amorphous SiO₂ bearing 4.1 OH groups per square nanometer, N atom (in C2H6NSb; bonded to 2 C and Sb) of the adsorbed product of the step O-H* + O-Sb(NMe2)2* → (O)2Sb(NMe2)* + HNMe2 (earlier: Sb(NMe2)3 binds at O-H and loses NMe2 as HNMe2), adsorbate coverage of 0.69 per nm² by r2SCAN+rVV10 (remark: one small patch, and a learned potential made the glass; the surface is metastable, as it has a lower form; the product may have lower forms) => d(N–C) 1.45 angstrom, d(N–Sb) 1.98 angstrom, height above the topmost non-hydrogen atom of the adsorbate-free surface 2.1 angstrom
solid Co(tmeda)(C4H14NSi2)2 (C4H14NSi2 has SMILES C[SiH](C)[N-][SiH](C)C), P21/c molecular crystal with 4 formula units in the primitive unit cell by PBE0-D4//rev-vdW-DF2 (remark: the same calculation in rev-vdW-DF2 missed its lab check on differences between like compounds) => static sublimation energy without vibrational contributions 123.0 kJ/mol, Δ_subH at 298 K (approximated by static Δ_subE − 2RT) 118.0 kJ/mol, DFT-D4 dispersion term in the electronic sublimation energy 129.5 kJ/mol
deposition of solid W from one WBr₅(g) and 5 Zn(C₂H₅)₂(g), releasing 5 Zn(C₂H₅)Br(g), 5 C₂H₄(g) and 5/2 H₂(g) by optB88-vdW//rev-vdW-DF2 (remark: this method missed its lab check, putting depositions too far uphill) => reaction energy (electronic) -0.36 eV, ΔG_rxn (200 °C, each gas at 1 bar) -5.32 eV, ΔG_rxn (300 °C, each gas at 1 bar) -6.20 eV, ΔG_rxn (400 °C, each gas at 1 bar) -7.07 eV
gaseous GeMe2(tBu), name: (tert-butyl)dimethylgermanium by binary-encounter-Bethe (BEB) theory on G0W0 levels//ωB97X-D3(BJ) (remark: not checked against measurements) => Maxwellian electron-impact ionization rate coefficient at T_e = 2 eV 9e-16 m³/s, Maxwellian electron-impact ionization rate coefficient at T_e = 3 eV 5.9e-15 m³/s, Maxwellian electron-impact ionization rate coefficient at T_e = 5 eV 3.4e-14 m³/s, Maxwellian electron-impact ionization rate coefficient at T_e = 10 eV 1.7e-13 m³/s
Nb substituting for Zr in amorphous Zr₄₁Si₁₁N₄₈, mean across local environments, one per site by PBEsol on r2SCAN geometries (remark: not checked against measurements; a learned potential made the glass; some hops don't start from their lowest state; the electronic state varies in some hops; sites were chosen for an easy hop of the host's atom) => hopping barrier to a neighbouring vacant Zr site 2.19 eV
β-Ga2O3 [C2/m], C on O's site next to Si on Ga's site, charge 0, spin 1/2, on the Ga site with 4 O at a mean 1.84 Å and the O site with 3 Ga at a mean 1.87 Å, about C1 symmetry, nucleus: Ga with 3 O at 1.86 to 1.91 Å and 1 C at 1.89 Å, 1.89 Å from the atom with the most spin by HSE => ⁶⁹Ga quadrupole coupling constant -42.7 MHz, EFG asymmetry parameter η 0.46, net spin within the atom's Voronoi cell 0.010 electrons, spin-up minus spin-down s occupation in the atom's PAW sphere -0.009 electrons, site-projected net spin of p character (PAW sphere) -0.003 electrons, d-orbital spin population in the atom's PAW sphere 0.013 electrons
hexagonal GaN, Ca–Mn defect pair (Ca_{Ga}–Mn_{Ga}), total magnetic moment 4 μB for q = -1 and 5 μB for q = -2 by DD-r2SCAN (remark: the pair isn't bound at some charges) => charge-state transition level (2-/-) referenced to the VBM 2.59 eV, charge-state transition level (2-/-) under the CBM 1.10 eV
amorphous InGaZnO4 (cooled at 270 K/ps), In atom (neighbours O at 2.06, 2.06 and 2.11 Å; H at 2.32 Å; nearest metal Ga at 2.72 Å; 2.11 Å from the defect) with the most spin in its sphere at an O vacancy holding one H (charge 0; as H on metal; the missing O was bonded to 2 In and 1 Ga; nearest metals In at 2.0 Å, In at 2.1 Å, Ga at 2.2 Å, Ga at 3.4 Å and In at 3.5 Å) by r²SCAN (remark: a learned potential made the glass; the structure isn't a minimum in HSE06; this form is never the stable one in HSE06) => s-like net spin within the atom's PAW radius 0.092 electrons, spin-up minus spin-down p occupancy of the atom's PAW sphere 0.080 electrons, d-orbital spin population in the atom's PAW sphere 0.006 electrons
bare (111)-oriented nickel surface, ordered monolayer of the phosphonic acid C6H7O3P (R-PO(OH)2 → RPO3H* + ½ H2, R = phenyl), surface density 3.85 molecules per nm², 2 in each cell by rev-vdW-DF2 (remark: not checked against measurements; uncertain by about 0.2 μB) => spin moment of the ferromagnetic slab after coating minus that before 0.2 μB per molecule
the reaction Ir(cod)(Cp)* → Ir(cyclo[CCH2CH2CHCHCH2CH2CH])(Cp)* + H* on Ir(111), cod: 1,5-cyclooctadiene by harmonic transition-state theory on RPBE//rev-vdW-DF2 (remark: an adsorbate's ring lies on the surface, and has nearly left its metal) => log10 of the site-normalized backward rate constant in s⁻¹ at unit coverages, 300 °C -11.2
gaseous MoF5(hmds), name: (bis(trimethylsilyl)amido)pentafluoromolybdenum by ωB97M-V without VV10//ωB97X-D3(BJ) (remark: not checked against measurements) => isotropic static electronic polarizability 26.5 Å3
the reactant complex of the gas-phase ligand exchange Sn(CH3)Cl + Al(CH3)3 → Sn(CH3)2 + Al(CH3)2Cl, singlet by ωB97X-D3(BJ) => Al-Cl bond distance (bond that forms during the reaction) 4.21 angstrom, MBO(Al–Cl) for the bond formed during the reaction 0.00
SiH₃Cl* dissociation to SiH₃* + Cl* on the (111) face of Si-terminated CoSi₂ carrying 1.8 PF₃ per nm², supercell area of 1.12 nm² by harmonic transition-state theory on RPBE//rev-vdW-DF2 (remark: the reactant is unbound in this method, so this means little) => log10 of the forward rate constant in s⁻¹ at 200 °C 1.9, log10 of the forward rate constant in s⁻¹ at 300 °C 3.6, log10 of the forward rate constant in s⁻¹ at 400 °C 4.8
zircon-type HfSiO₄, Co substitutional on Hf (Co_{Hf}), total magnetic moment 6 μB for q = +1 and 5 μB for q = 0 by HISS (remark: the same atoms are lower as another defect; the spin is unsure; such values missed their lab check) => classical (Franck-Condon) emission energy for radiative electron capture at charge +1 5.73 eV, vertical optical transition energy for hole ionization at q = +1 2.48 eV
the reaction Ru(cyclo[C(CHCH3)CHCHCHCH])(EtCp)* → Ru(EtCp)* + cyclo[C(CHCH3)CHCHCHCH]* on Ru(10-11) by harmonic transition-state theory on optB88-vdW//rev-vdW-DF2 (remark: the same calculation in rev-vdW-DF2 missed its lab check on barriers; an adsorbate's ring lies on the surface, and has nearly left its metal; close to its periodic image, so may depend on the cell's size; no saddle, and the path may rise further) => log10 of the forward rate constant in s⁻¹ at 200 °C 1.0, log10 of the forward rate constant in s⁻¹ at 300 °C 3.3, log10 of the forward rate constant in s⁻¹ at 400 °C 4.8
Co(iPr-amd)2 adsorbed on Co/Si-terminated CoSi(100) precovered with 14.1 Si per nm², 1.56 nm² cell, iPr-amd: N,N'-diisopropylacetamidinate by r2SCAN+rVV10//rev-vdW-DF2 (remark: the same calculation in rev-vdW-DF2 missed its lab check on clean surfaces; the energy of spin polarization is rev-vdW-DF2's; close to its periodic image, so may depend on the cell's size; the clean surface was searched harder than the layer; the slab's lower magnetic state isn't used; may be bound too weakly, as this method favours another spin; it binds differently on the clean surface) => shift in adsorption energy vs. the clean surface (positive if weaker) 2.31 eV